First-principles data

1. GaN, fluorine substituting for nitrogen paired with manganese substituting for gallium, charge -1, spin 5/2, about C1 symmetry, nucleus: Ga with 4 N at 1.92 to 1.95 Å, 3.24 Å from the atom with the most spin: HSE06 hybrid DFT e²qQ/h for ⁶⁹Ga -9.40 MHz, nuclear quadrupole coupling asymmetry η 0.59, Voronoi spin population of the atom 0.008 electrons, net s-electron spin within the atom's projector augmented-wave sphere 0.003 electrons, l = 1 component of the spin population in the atom's PAW sphere 0.003 electrons, d-orbital spin population in the atom's PAW sphere 0.002 electrons